Calculated properties

We ran r²SCAN+rVV10 with HSE06 band edges on AlB2-type YSi$_2$ (10-11) on tetragonal InGaSb$_2$ (100) [zincblende (110)] (remark: this method failed a lab check: a barrier's change between two metals on one substrate) and found that its n-SBH is 0.05 eV and its p-SBH is 0.07 eV.
We ran r²SCAN with HSE06 band edges on a film of CaGe$_2$ on 6H-SiC (0001) (remark: this method failed its lab check) and found that its n-SBH is 1.11 eV and its p-SBH is 1.79 eV.
When TiN(001) on Zr-ended SrZrO3(010) (orthorhombic perovskite structure) is calculated with r²SCAN+rVV10 with HSE06 band edges, the n-SBH is 1.08 eV.
When a film of TiGa$_3$ on AlN (0001) is calculated with r²SCAN with HSE06 band edges (remark: this method failed its lab check), the n-SBH is 2.69 eV and the p-SBH is 2.91 eV.
When tetragonal NbP (001) on ferroelectric orthorhombic HfO$_2$ (100) is calculated with r²SCAN+rVV10 with HSE06 band edges (remark: this method failed a lab check: a barrier's change between two metals on one substrate), the n-SBH is 1.81 eV and the p-SBH is 4.23 eV.
When orthorhombic YGe (001) on monoclinic ZrS$_3$ (001) is calculated with r²SCAN+rVV10 with HSE06 band edges (remark: this method failed a lab check: a barrier's change between two metals on one substrate), the n-SBH is 0.08 eV and the p-SBH is 1.88 eV.
When In in place of Si at the interface of ZrSi(001) on Si(111) (1.95×10¹⁴ per cm²) is calculated with r2SCAN (remark: an idealized interface; this method failed its lab check), the n-type SBH is 0.50 eV and the p-type Schottky barrier height is 0.28 eV.
We ran r²SCAN+rVV10 with HSE06 band edges on Pm-3m ThRh3(100) on F-43m GaP(110) (remark: this method failed a lab check: a barrier's change between two metals on one substrate) and found that its n-SBH is 1.56 eV and its p-SBH is 0.66 eV.
When cubic DyH$_2$ (111) on tetragonal Si$_3$Ge (112) [diamond structure (110)] is calculated with r²SCAN+rVV10 with HSE06 band edges (remark: this method failed a lab check: a barrier's change between two metals on one substrate; 4f levels left out), the n-SBH is 0.60 eV and the p-SBH is 0.22 eV.
When a film of ZrC on 4H-SiC (0001) is calculated with r²SCAN with HSE06 band edges (remark: this method failed its lab check), the n-SBH is 2.02 eV and the p-SBH is 1.12 eV.
When the a-Sc$_{0.8}$Al$_{0.2}$O$_{1.5}$–4H-SiC interface is calculated with r²SCAN with hybrid band edges (remark: a learned potential made the glass; this method failed a lab check: barrier for electrons), the conduction band lineup (Sc$_{0.8}$Al$_{0.2}$O$_{1.5}$ measured from 4H-SiC) is 0.777 eV.
We ran r²SCAN+rVV10 with HSE06 band edges on WC-type MoP (10-11) on rhombohedral RbPrSe$_2$ (10-14) (remark: this method failed a lab check: a barrier's change between two metals on one substrate; 4f levels left out) and found that its n-SBH is 0.68 eV and its p-SBH is 1.84 eV.
When Pa-3 PdSb2(100) on I41/amd TbVO4(110) is calculated with r²SCAN+rVV10 with HSE06 band edges (remark: this method failed a lab check: a barrier's change between two metals on one substrate; 4f levels left out), the n-SBH is 0.47 eV and the p-SBH is 3.98 eV.
When a film of RuGa on GaAs (001) is calculated with r²SCAN with HSE06 band edges (remark: this method failed its lab check), the n-SBH is 0.74 eV and the p-SBH is 0.48 eV.
We ran r²SCAN+rVV10 with HSE06 band edges on Pnma IrSi(010) on P-4m2 AlInP2(100) [zincblende (110)] (remark: this method failed a lab check: a barrier's change between two metals on one substrate) and found that its n-SBH is 1.15 eV and its p-SBH is 1.04 eV.
We ran r²SCAN with HSE06 band edges on a film of NiB on 3C-SiC (110) (remark: this method failed its lab check) and found that its n-SBH is 0.62 eV and its p-SBH is 1.60 eV.
When cubic LaCd (111) on TiO$_2$ (101) [P4$_2$/mnm] is calculated with r²SCAN+rVV10 with HSE06 band edges (remark: this method failed a lab check: a barrier's change between two metals on one substrate), the n-SBH is 0.44 eV and the p-SBH is 2.93 eV.
When a film of ReSi on Si (001), with Sb segregation is calculated with r²SCAN with HSE06 band edges (remark: this method failed its lab check), the n-SBH is 0.47 eV and the p-SBH is 0.65 eV.
We ran r²SCAN with HSE06 band edges on Gd3Si5 on Si(001), with segregated As (remark: this method failed its lab check; 4f levels left out) and found that its n-SBH is 0.50 eV and its p-SBH is 0.62 eV.
When monolayer TiS3 on Au(111) is calculated with r²SCAN+rVV10 with HSE06 band edges (remark: this method failed a lab check: a barrier's change between two contacts, against spectra), the n-SBH is 0.282 eV and the p-SBH is 0.833 eV.
We ran r²SCAN+rVV10 with HSE06 band edges on cubic TiIr$_3$ (110) on trigonal Si$_3$N$_4$ (10-10) (remark: this method failed a lab check: a barrier's change between two metals on one substrate) and found that its n-SBH is 3.89 eV and its p-SBH is 2.26 eV.
When the a-Dy$_{0.7}$Zr$_{0.3}$O$_{1.41}$N$_{0.16}$–InSb interface is calculated with r²SCAN with hybrid band edges (remark: a learned potential made the glass; this method failed its lab check; 4f levels left out), the conduction band lineup (Dy$_{0.7}$Zr$_{0.3}$O$_{1.41}$N$_{0.16}$ measured from InSb) is 2.885 eV and the valence band lineup (InSb measured from Dy$_{0.7}$Zr$_{0.3}$O$_{1.41}$N$_{0.16}$) is 1.721 eV.
We ran r²SCAN with HSE06 band edges on Sb on AlGaAs2(001) (remark: this method failed a lab check: a barrier's change between two contacts on one III–V crystal; this method failed a lab check: a barrier's change between two nitrides or other such compounds on Si or Ge) and found that its n-SBH is 0.99 eV and its p-SBH is 0.75 eV.
We ran r²SCAN+rVV10 with HSE06 band edges on a Pt (111) coating on Sr-terminated orthorhombic perovskite-type SrHfO$_3$ (101) and found that its n-SBH is 3.11 eV.
We ran r²SCAN with HSE06 band edges on a film of CaMg$_2$ on diamond (111) (remark: this method failed its lab check) and found that its n-SBH is 4.04 eV and its p-SBH is 1.26 eV.
We ran r²SCAN with HSE06 band edges on Lu5Si3 on 4H-SiC(000-1) (remark: this method failed its lab check) and found that its n-SBH is 0.85 eV and its p-SBH is 2.29 eV.
We ran r²SCAN+rVV10 with HSE06 band edges on orthorhombic Cu$_3$Sn (100) on SnSe (100) [Pnma] (remark: this method failed a lab check: a barrier's change between two metals on one substrate) and found that its n-SBH is 0.56 eV and its p-SBH is 0.42 eV.
When a film of Ni$_3$Sn$_4$ on Ga$_2$AsSb (001) is calculated with r²SCAN with HSE06 band edges (remark: this method failed its lab check), the n-SBH is 0.17 eV and the p-SBH is 0.25 eV.
When a film of TaNi$_3$ on GaSb (110) is calculated with r²SCAN with HSE06 band edges (remark: this method failed its lab check), the n-SBH is 0.26 eV and the p-SBH is 0.28 eV.
We ran r²SCAN with hybrid band edges on the a-Si$_{0.9}$Zr$_{0.1}$O$_2$–GaAs interface (remark: a learned potential made the glass; this method failed its lab check) and found that its conduction band lineup (Si$_{0.9}$Zr$_{0.1}$O$_2$ measured from GaAs) is 3.791 eV and its valence band lineup (GaAs measured from Si$_{0.9}$Zr$_{0.1}$O$_2$) is 4.368 eV.
We ran r2SCAN on gallium substituting for indium at the Au(001)/InP(001) interface (impurity sheet density 1.43×10¹⁴ cm⁻²) (remark: an idealized interface; this method failed its lab check on Si and Ge) and found that its n-type SBH is 0.34 eV and its p-type Schottky barrier height is 0.69 eV.
When tetragonal FePt (100) on cubic BP (110) is calculated with r²SCAN+rVV10 with HSE06 band edges (remark: this method failed a lab check: a barrier's change between two metals on one substrate), the n-SBH is 1.46 eV and the p-SBH is 0.49 eV.